formula & space group & system & method & remark & enthalpy relative to the C2/m structure [meV/atom] \\
\hline
Al2O3 & #160 & at 7.5 GPa & PBE+D3(BJ) & doubtful: it includes the strain energy of another functional's geometry & 60.98 \\
trigonal Se & #152 & at 1 GPa & LDA & doubtful: it includes the strain energy of another functional's geometry & -20.63 \\